CuSiTi(2 1 0) (Pnma, #62) / r2SCAN meta-GGA / work function 4.6 eV
Os3Ir (Pmmn), (001) surface / r2SCAN meta-GGA / work function 5.3 eV
C3Hf2Tl2Zr2(0001) (P-3m1, #164) / r2SCAN meta-GGA / work function 4.4 eV
BaPd2Sn (P63/mmc), (10-12) surface / r2SCAN meta-GGA / work function 3.3 eV
TaPt5Be (P4/mmm), (112) surface / r2SCAN meta-GGA / work function 5.3 eV
hexagonal Si2Ta(0001) / r2SCAN meta-GGA / work function 4.2 eV; vs observed: Si2Ta (P6222): work function 4.71 eV (298 K)
Re4YZr(10-10) (P63mc, #186) / r2SCAN meta-GGA / work function 3.5 eV
Ge2Ir2Yb(1 0 0) (P4/nmm, #129) / r2SCAN meta-GGA / work function 4.2 eV
CdS16Ti9(0001) (P-3m1, #164) / r2SCAN meta-GGA / work function 4.9 eV
Mo2NbW3(0 1 3) (Imma, #74) / r2SCAN meta-GGA / work function 4.1 eV
Ge3Pr3Sm2(1 1 1) (P4/m, #83) / r2SCAN meta-GGA / work function 3.2 eV
AlCuLu2(2 1 2) (P4/mmm, #123) / r2SCAN meta-GGA / work function 3.4 eV
InO2Sc(0001) (R-3m, #166) / r2SCAN meta-GGA / work function 4.3 eV
Pt2Ta(1 0 0) (Cmcm, #63) / r2SCAN meta-GGA / work function 5.4 eV
ScNi3Cu2 (P63mc), (10-10) surface, no spin / r2SCAN meta-GGA / work function 3.8 eV
CoTc3(0 1 0) (Pmmn, #59) / r2SCAN meta-GGA / work function 4.8 eV